DFT results

glassy HfO₂, reaction Hf-O + H2S → Hf-SH + H-O of one molecule with one Hf-O bond, attack on the Hf of one HfO6 unit, at a 2.08 Å bond selected for a low-lying TS and product, leaving O shared by 3 Hf at 106° and 147° to that bond; PBE0-D3(BJ) on r2SCAN+rVV10 geometries (remark: not checked against measurements; a learned potential made the glass; other bonds change too; the search is unsure in glasses with a metal); energy of the molecule beside the bond before it reacts (relative to the free gas and the empty glass) 0.16 eV
α-cristobalite SiO₂(101) surface with 4.9 single silanol groups per nm², band of the O-H stretch of hydrogen-bonded OH bonded to Si (one mode per cell) at the reacting site before the step O-MoCl4* + SiH4 → O-MoHCl3* + SiH3Cl (earlier: MoCl5 binds at O-H and loses Cl as HCl), 1.6 nm² per periodic cell; r2SCAN+rVV10 (remark: not checked against measurements); infrared intensity (per cell, field normal to the surface) 70 km/mol